## La3O6Sc in No. 148
HSE06 results
calculated direct band gap: 5.67 eV

## As2BaGa2O7 in No. 155
HSE06 results
calculated direct band gap: 5.55 eV
calculated band gap including spin-orbit coupling: 5.40 eV